First-principles data

## Ni (space group Fm-3m), solute Ag on the (111) surface, unreconstructed, with the A step (close-packed, with a square microfacet), on the vicinal (557) surface with terraces 12.0 Å wide, one Ag per 7.3 Å of step, with Ag in place of a step-edge Ni atom
r²SCAN+rVV10 on rescaled PBEsol geometries results
μ(Ag): 0.0 μ_B

## titanium disilicide (TiSi₂) (space group Fddd), Agᵢ diffusion, axes a < b < c
r2SCAN meta-GGA results
Ag magnetic moment at the saddle point: 0.0 μ_B
relaxation volume at the saddle point: 26.9 Å^3
shortest Ag–Si separation in the transition-state geometry: 2.29 Å
shortest Ag–Ti separation in the transition-state geometry: 2.57 Å

## moly disilicide (MoSi₂) (space group I4/mmm), Agᵢ diffusion
r2SCAN meta-GGA results
Ag magnetic moment at the saddle point: 0.0 μ_B
relaxation volume at the saddle point: 31.2 Å^3
shortest Ag–Si separation in the transition-state geometry: 2.19 Å
shortest Ag–Mo separation in the transition-state geometry: 2.49 Å